Relaxed structures from a DFT study of Be on Ga's site next to O on As's site in GaAs (F-43m)

They can include metastable forms, forms that only their symmetry keeps from distorting, and reference structures, such as a clean host or a free molecule. Many lattices were held, and may come from another functional. Learned potentials proposed many of the starting structures, and made any amorphous part.

A supercell with the defect (107 As, 1 Be, 107 Ga and 1 O atoms), relaxed in r2SCAN:
216
Lattice="0 0 -17.0037 17.0042 0 0 0 -17.0043 0" pbc="T T T"
Ga 11.338 -16.998 -16.998
Ga 2.773 -14.214 -16.992
Ga 14.171 -14.171 -17.001
Ga 11.333 -11.334 -17
Ga 16.998 -11.338 -16.997
Ga 14.213 -2.775 -16.994
Be 16.691 -16.693 -16.689
As 1.407 -4.144 -15.694
As 4.144 -1.407 -15.693
As 1.316 -15.638 -15.638
As 7.077 -15.59 -15.59
As 12.745 -15.578 -15.578
As 4.225 -12.783 -15.6
As 9.909 -12.751 -15.588
As 15.577 -12.745 -15.578
As 1.416 -9.918 -15.588
As 7.074 -9.922 -15.594
As 12.751 -9.909 -15.588
As 4.243 -7.075 -15.597
As 9.922 -7.074 -15.594
As 15.59 -7.077 -15.591
As 7.075 -4.243 -15.597
As 12.783 -4.225 -15.601
As 9.917 -1.415 -15.588
As 15.636 -1.318 -15.64
Ga 2.774 -16.991 -14.211
Ga 14.171 -17.001 -14.171
Ga 5.655 -14.174 -14.175
Ga 11.326 -14.166 -14.165
Ga 17 -14.17 -14.17
Ga 2.829 -11.346 -14.179
Ga 8.493 -11.333 -14.171
Ga 14.165 -11.325 -14.165
Ga 0.003 -8.493 -14.174
Ga 5.661 -8.498 -14.176
Ga 11.333 -8.493 -14.17
Ga 8.498 -5.661 -14.176
Ga 14.175 -5.655 -14.175
Ga 2.826 -5.599 -14.24
Ga 5.599 -2.826 -14.24
Ga 11.346 -2.829 -14.179
Ga 16.991 -2.774 -14.213
Ga 8.493 -0.002 -14.174
As 4.226 -15.6 -12.782
As 9.909 -15.588 -12.751
As 1.412 -12.753 -12.753
As 7.076 -12.755 -12.755
As 4.246 -9.922 -12.762
As 9.917 -9.917 -12.755
As 15.588 -9.909 -12.751
As 7.084 -7.084 -12.761
As 12.755 -7.076 -12.755
As 1.422 -7.045 -12.794
As 4.239 -4.239 -12.77
As 9.922 -4.246 -12.763
As 15.6 -4.226 -12.783
As 1.41 -1.411 -12.755
As 7.044 -1.422 -12.793
As 12.753 -1.412 -12.753
As 15.578 -15.578 -12.745
As 12.749 -12.749 -12.749
Ga 2.829 -8.489 -11.36
Ga 0.001 -5.651 -11.356
Ga 5.664 -5.663 -11.353
Ga 8.489 -2.829 -11.36
Ga 5.651 0 -11.355
Ga 11.334 -17.001 -11.333
Ga 16.998 -16.998 -11.337
Ga 2.829 -14.179 -11.346
Ga 8.493 -14.171 -11.333
Ga 14.165 -14.165 -11.325
Ga 5.661 -11.337 -11.337
Ga 11.333 -11.333 -11.333
Ga 17.001 -11.333 -11.333
Ga 8.5 -8.5 -11.339
Ga 14.171 -8.493 -11.332
Ga 11.337 -5.661 -11.337
Ga 2.827 -2.827 -11.342
Ga 14.18 -2.829 -11.346
As 1.416 -15.588 -9.918
As 7.074 -15.594 -9.922
As 12.75 -15.588 -9.91
As 4.246 -12.762 -9.922
As 9.917 -12.755 -9.917
As 15.588 -12.75 -9.909
As 1.42 -9.917 -9.917
As 7.085 -9.922 -9.922
As 12.755 -9.917 -9.917
As 4.251 -7.087 -9.932
As 9.922 -7.085 -9.922
As 15.594 -7.074 -9.922
As 7.087 -4.251 -9.932
As 1.417 -4.249 -9.923
As 12.762 -4.245 -9.922
As 4.249 -1.417 -9.923
As 9.917 -1.419 -9.918
As 15.588 -1.415 -9.918
Ga 0.003 -14.174 -8.493
Ga 5.661 -14.176 -8.498
Ga 11.333 -14.171 -8.492
Ga 2.829 -11.36 -8.488
Ga 8.501 -11.339 -8.5
Ga 14.171 -11.333 -8.492
Ga 0.002 -8.498 -8.497
Ga 5.668 -8.508 -8.508
Ga 11.339 -8.5 -8.5
Ga 2.834 -5.675 -8.515
Ga 8.509 -5.667 -8.508
Ga 14.176 -5.66 -8.498
Ga 0.006 -2.829 -8.501
Ga 5.675 -2.833 -8.515
Ga 11.36 -2.829 -8.489
Ga 2.829 -0.006 -8.501
Ga 8.498 -0.002 -8.497
Ga 14.174 -0.002 -8.493
As 4.243 -15.597 -7.075
As 9.921 -15.594 -7.074
As 15.59 -15.59 -7.077
As 7.084 -12.76 -7.084
As 12.755 -12.755 -7.076
As 4.251 -9.931 -7.087
As 9.922 -9.922 -7.085
As 15.594 -9.921 -7.074
As 1.421 -7.078 -7.078
As 7.093 -7.093 -7.093
As 12.761 -7.084 -7.084
As 4.269 -4.269 -7.111
As 9.931 -4.251 -7.088
As 15.597 -4.242 -7.076
As 1.42 -1.419 -7.079
As 7.078 -1.421 -7.078
As 1.422 -12.793 -7.044
As 12.793 -1.422 -7.046
Ga 8.498 -14.176 -5.66
Ga 14.175 -14.175 -5.655
Ga 0 -11.356 -5.65
Ga 5.664 -11.353 -5.664
Ga 11.337 -11.337 -5.661
Ga 2.833 -8.515 -5.675
Ga 8.509 -8.508 -5.667
Ga 14.176 -8.498 -5.66
Ga 0.003 -5.655 -5.655
Ga 5.679 -5.679 -5.679
Ga 11.353 -5.664 -5.664
Ga 2.86 -2.86 -5.7
Ga 8.515 -2.833 -5.675
Ga 0 0 -5.652
Ga 5.655 -0.003 -5.655
Ga 11.356 0 -5.651
Ga 2.826 -14.24 -5.598
Ga 14.24 -2.826 -5.599
As 7.087 -9.931 -4.251
As 4.269 -7.11 -4.269
As 9.931 -7.087 -4.251
As 7.109 -4.268 -4.269
As 7.074 -15.596 -4.243
As 12.782 -15.601 -4.226
As 4.24 -12.769 -4.24
As 9.921 -12.761 -4.246
As 15.601 -12.783 -4.225
As 1.417 -9.923 -4.249
As 12.762 -9.921 -4.246
As 15.597 -7.075 -4.243
As 1.463 -4.248 -4.249
As 12.769 -4.24 -4.241
As 4.248 -1.463 -4.248
As 9.922 -1.416 -4.249
As 1.409 -15.694 -4.144
As 15.694 -1.409 -4.144
Ga 2.86 -5.699 -2.86
Ga 5.7 -2.859 -2.859
Ga 14.213 -16.992 -2.774
Ga 5.597 -14.241 -2.825
Ga 11.346 -14.179 -2.829
Ga 16.992 -14.214 -2.773
Ga 8.489 -11.36 -2.828
Ga 2.828 -11.342 -2.827
Ga 14.179 -11.346 -2.829
Ga 0.006 -8.502 -2.829
Ga 5.675 -8.515 -2.833
Ga 11.36 -8.489 -2.828
Ga 8.515 -5.675 -2.833
Ga 14.241 -5.598 -2.826
Ga 11.341 -2.828 -2.828
Ga 8.502 -0.005 -2.829
Ga 0.291 -2.721 -2.721
Ga 2.721 -0.289 -2.721
O 1.736 -1.734 -1.731
As 4.248 -4.248 -1.463
As 4.143 -15.695 -1.409
As 9.918 -15.588 -1.416
As 1.411 -12.755 -1.411
As 7.044 -12.794 -1.423
As 12.752 -12.752 -1.412
As 4.249 -9.923 -1.417
As 9.917 -9.917 -1.42
As 15.588 -9.918 -1.416
As 1.42 -7.079 -1.42
As 7.078 -7.078 -1.421
As 12.795 -7.044 -1.423
As 9.923 -4.249 -1.417
As 15.696 -4.143 -1.41
As 7.079 -1.42 -1.42
As 12.754 -1.411 -1.412
As 15.639 -15.639 -1.316
Ga 2.724 -2.722 -0.285
Ga 8.493 -14.174 -0.003
Ga 5.651 -11.357 -0.001
Ga 2.83 -8.502 -0.006
Ga 8.498 -8.498 -0.002
Ga 14.174 -8.493 -0.003
Ga 0.001 -5.654 -0.001
Ga 5.656 -5.655 -0.004
Ga 11.357 -5.651 -0.001
Ga 8.502 -2.83 -0.006
Ga 5.654 0 -0.001
